DFT results

formula	space group	case	method	remark	result
monoclinic ZrO2	P21/c	Ga on Zr's site, net spin 1 μB at charge 0 and 0 μB at charge -1	DFT (r2SCAN)	the same atoms are lower as another defect; the host also self-traps holes; such energies were too low in their lab check	vertical photoionization energy (hole release from charge 0) 1.18 eV
HfZrO4	Pc	substitutional tantalum impurity at the hafnium site (Ta(Hf)), M_tot = 1 μ_B at q = -2, M_tot = 0 μ_B at q = -3	HISS	one charge is never the lowest (negative U); a lower electronic state was found; such values missed their lab check	vertical photoionization energy (electron release from charge -3) 1.89 eV
β-Ga2O3	C2/m	Be on Ga's site, on the Ga site with 4 O neighbours at a mean 1.84 Å, net spin 2 μB at charge +1 and 1 μB at charge 0	DD-r2SCAN	the same atoms are lower as another defect; the host also self-traps holes; such values missed their lab check	vertical photoionization energy (hole release from charge +1) 2.83 eV
c-In2O3	-	oxygen–indium divacancy (V(O)–V(In)), In site, CN = 6 (O), d_avg = 2.19 Å, M = 2 μB (q = +3), 1 μB (q = +2)	hybrid DFT (HSE06)	the same atoms are lower as another defect; the host also self-traps holes; such energies were too low in their lab check	vertical photoionization energy (hole release from charge +3) 1.42 eV